Crystal  Space group  Theory  Result
AlS  P63/mmc  Boltzmann equation in r2SCAN+rVV10  proportion of κ$_L$ due to wave-like phonon tunnelling at 300 K (Boltzmann equation, r2SCAN) 0.22 %; r2SCAN+vdW average phonon linewidth-to-frequency ratio at 300 K 0.6 %
Cu$_2$SiSeS$_2$  Imm2  Boltzmann equation in r2SCAN  proportion of κ$_L$ due to wave-like phonon tunnelling at 300 K (Boltzmann equation, r2SCAN) 2.03 %; ratio of maximum to minimum directional lattice thermal conductivity at 300 K from the Boltzmann transport equation with the r2SCAN functional 1.52; smallest eigenvalue of the κ$_L$ tensor at 300 K (r2SCAN-BTE) 4.06 W/m-K; mean phonon Γ/ω (r2SCAN, 300 K) 3.2 %; κ$_l$,avg at T = 300 K (r²SCAN) 4.92 W/m-K
CuMgInTe$_3$  Cm  Boltzmann equation in r2SCAN+rVV10  proportion of κ$_L$ due to wave-like phonon tunnelling at 300 K (Boltzmann equation, r2SCAN) 0.69 %; ratio of maximum to minimum directional lattice thermal conductivity at 300 K from the Boltzmann transport equation with the r2SCAN functional 1.31; smallest eigenvalue of the κ$_L$ tensor at 300 K (r2SCAN-BTE) 5.50 W/m-K; r2SCAN+vdW average phonon linewidth-to-frequency ratio at 300 K 1.4 %; isotropic average of the lattice thermal conductivity tensor at 300 K (Boltzmann transport, r2SCAN meta-GGA) 6.19 W/m-K
Ca$_4$GeN$_4$  P2$_1$/c  Boltzmann equation in r2SCAN  proportion of κ$_L$ due to wave-like phonon tunnelling at 300 K (Boltzmann equation, r2SCAN) 15.20 %; κ$_L$,max/κ$_L$,min (r2SCAN, 300 K) 1.3; lattice thermal conductivity along the least conductive direction at 300 K (r2SCAN) 3.37 W/m-K; mean phonon Γ/ω (r2SCAN, 300 K) 1.9 %; isotropic average of the lattice thermal conductivity tensor at 300 K (Boltzmann transport, r2SCAN meta-GGA) 3.71 W/m-K